| formula | system | functional | remark | result |
|---|---|---|---|---|
| (0001)-oriented wurtzite Al$_{0.67}$Sc$_{0.33}$N sandwiched between bottom Pt(111) and top W(110) in short circuit | 8 cation planes thick, ordered alloy with zigzag chains of the rarer cation, fcc Pt and bcc W strained to fit the film, abrupt single-domain model | LDA on r²SCAN+rVV10 geometries | not checked against measurements; an electrode reconstructed | difference in electron barrier height averaged over both contacts (upward minus downward polarisation) -0.01 eV; areal energy difference ΔE/A (polarised up minus polarised down) 1.85 J m-2 |
| w-Al$_{0.67}$Sc$_{0.33}$N(0001) capacitor (Mo(110) electrodes, shorted, V = 0) | 8 cation planes thick, ordered alloy with zigzag chains of the rarer cation, bcc Mo strained to fit the film, abrupt single-domain model, with Ru in place of the metal of the electrode's first plane at its top interface | LDA on r²SCAN+rVV10 geometries | not checked against measurements; an electrode reconstructed | difference in electron barrier height averaged over both contacts (upward minus downward polarisation) -0.24 eV; areal energy difference ΔE/A (polarised up minus polarised down) -0.82 J m-2 |
| shorted MFM stack of RuAl(110)/o-Hf$_{0.5}$Zr$_{0.5}$O$_{2}$(001) (Pca21)/RuAl(110) | 8 cation planes thick, ordered alloy, CsCl-type RuAl strained to fit the film, abrupt single-domain model, polarization counted from cubic fluorite, with 1 O removed for each outermost cation at its top interface | RPBE on r²SCAN+rVV10 geometries | not checked against measurements; a band edge may be pinned at the Fermi level | difference in electron barrier height averaged over both contacts (upward minus downward polarisation) -0.69 eV |
| (001)-oriented polar orthorhombic ZrO$_{2}$ (space group Pca2_1) between short-circuited (110)-oriented molybdenum electrodes | 8 cation planes thick, bcc Mo strained to fit the film, abrupt single-domain model, polarization counted from cubic fluorite, with 1 O added for each outermost cation at its top interface | RPBE on r²SCAN+rVV10 geometries | not checked against measurements | difference in electron barrier height averaged over both contacts (upward minus downward polarisation) -0.10 eV |